Computed values

compound & symmetry & theory & onset of direct absorption at 1 per μm [eV] & calculated onset above band gap [eV] & onset of direct absorption at 10 per μm [eV] & direct absorption at 589 nm [per μm] & efficiency of an ideal solar cell 0.5 μm thick by direct absorption [%] \\
\hline
barium chromium oxide BaCrO$_4$ & Cmcm & r2SCAN shifted to the HSE06 gap & 4.17 & 0.10 & 4.45 & 0.00 & 0.0 \\
Cs$_2$CrP$_3$O$_{10}$ & P2$_1$/c & r2SCAN+U shifted to the HSE06 gap & 5.39 & 0.20 & 6.31 & 0.00 & 0.0 \\
(C4H8N10)Cl2·2H2O & P-1 & r2SCAN+rVV10 shifted to the HSE06 gap & 3.44 & 0.07 & 3.44 & 0.00 & 1.5 \\
La$_9$InGe$_3$S$_{21}$ & R3 & r2SCAN shifted to the HSE06 gap & 3.15 & 0.28 & 3.58 & 0.00 & 3.0 \\
Ca4Nb2O9 & P21/c & r2SCAN shifted to the HSE06 gap & 4.85 & 0.24 & 5.06 & 0.00 & 0.0 \\
gallium titanium fluoride Ga$_2$TiF$_6$ & C2/m & r2SCAN+U+rVV10 shifted to the HSE06 gap & 3.23 & 0.00 & 3.34 & 0.00 & 2.5 \\
K$_2$GaB$_5$O$_{10}$·4H$_2$O & C222$_1$ & r2SCAN shifted to the HSE06 gap & 7.23 & 0.54 & 8.45 & 0.00 & 0.0 \\
zinc beryllium iodide ZnBeI$_4$ & I222 & r2SCAN+rVV10 shifted to the HSE06 gap & 4.50 & 0.42 & 4.71 & 0.00 & 0.0 \\
rubidium aluminum bromide RbAlBr$_4$ & Pnma & r2SCAN+rVV10 shifted to the HSE06 gap & 5.79 & 0.27 & 6.44 & 0.00 & 0.0 \\
MoCl2 & Cmce & r2SCAN+U+rVV10 shifted to the HSE06 gap & 3.61 & 0.03 & 3.67 & 0.00 & 0.9 \\
BaV$_2$SiO$_8$ & P$\bar{3}$ & r2SCAN shifted to the HSE06 gap & 4.97 & 0.11 & 5.07 & 0.00 & 0.0 \\
cesium cadmium gold sulfide CsCdAuS$_2$ & Cmme & r2SCAN+rVV10 shifted to the HSE06 gap & 3.36 & 0.28 & 3.96 & 0.00 & 1.7 \\